{"compound": "Sb solute atom at the [11̄0]-axis Σ3 symmetric tilt CSL boundary on the (112) plane of bcc Mo", "system": "solute at its minimum-energy site, area per solute 0.73 nm²", "method": "r²SCAN", "shortest Sb–Mo interatomic distance involving the solute [Å]": 2.79, "Bader partial charge of the Sb impurity atom [e]": -0.51, "Voronoi cell volume of the Sb solute [Å³]": 17.0}